First-principles data

| Formula | Space group | Theory | Remark | Formation energy [eV per atom] |
|---|---|---|---|---|
| NbP | Cmcm | HSE06 hybrid DFT | - | -0.89 |
| HgMgLiP | F-43m | GGA-PBEsol | - | -0.36 |
| Sc₂MgB₆ | P6/mmm | GGA-PBEsol | - | -0.64 |
| Cd6Te5Se | Cm | DFT-LDA | doubtful: it includes the strain energy of another functional's geometry | -0.36 |
| Cd₆STe₅ | C2/m | r2SCAN meta-GGA | doubtful: it includes the strain energy of another functional's geometry | -0.41 |
| cubic CsGeBr3 | Pm-3m | HSE06 hybrid DFT | - | -1.21 |
| RhNiCu | P4mm | vdW-DF-cx | doubtful: it includes the strain energy of another functional's geometry | 0.11 |
| MnAlGe | I4mm | PET-OMat-S (machine-learned potential) | - | -0.20 |
| AuScS₂ | P3m1 | r2SCAN meta-GGA | - | -1.24 |
| BiLuLi₂Te₄ | P2/m | MS2 | doubtful: it includes the strain energy of another functional's geometry | -0.89 |
| InSbSe3 | P21/m | HSE06+D3(BJ) | - | -0.46 |
| Co3Cd2B2 | Cmmm | PET-OMat-S (machine-learned potential) | - | 0.02 |
| Zr₄GeC₂As | P-6m2 | SG4 | - | -1.00 |
| La₂LiO₃H | Immm | RPA@r2SCAN | doubtful: it includes the strain energy of another functional's geometry | -2.74 |
| Nb3Mo | Immm | RPA@r2SCAN | - | -0.07 |
| PbSn₃Mo₂ | Fmm2 | PBEsol+SOC | doubtful: it includes the strain energy of another functional's geometry | 0.07 |
| PdIrSr₂N₂ | Pmmm | SCAN+rVV10 | - | -0.69 |
| MgZn4S4Te | R3m | HSE06 hybrid DFT | doubtful: it includes the strain energy of another functional's geometry | -0.95 |
| Zr6Mn2FeRh3 | Cmmm | HSE06 hybrid DFT | - | -0.32 |
| CrTiNa₂S₄ | P2/m | MACE-MPA-0 (machine-learned potential) | - | -1.14 |
| AuKSe₂ | P4/mbm | HSE06 hybrid DFT | - | -0.64 |
| ZnCuGe | F-43m | AM05 | - | 0.01 |
| In₆N₃PAs₂ | P31m | AM05 | doubtful: it includes the strain energy of another functional's geometry | 0.14 |
| AlGa₂In₃Sb₆ | Pmm2 | rVV10 | doubtful: it includes the strain energy of another functional's geometry | -0.08 |